When PdCu₅P (P4/mmm) is calculated with PBEsol, the optical reflectivity at a wavelength of 589 nm is 66.45 %, the real part of the complex refractive index at 589 nm is 1.874, the 589 nm extinction coefficient is 3.753, the real part of the complex refractive index at 193 nm is 1.341 and the 193 nm extinction coefficient is 1.687. When beta-Ta₂N (under biaxial strain of +0.75% in the (0001) plane) is calculated with LDA, the atomic volume is 13 Å³ per atom.